Computed values

Ga2Al2Se5S [Cm] by DFT-PBE (remark: doubtful: it includes the strain energy of another functional's geometry) -> ΔE_mix vs. Cm GaAlS3 and Cm GaAlSe3 6.575 meV atom⁻¹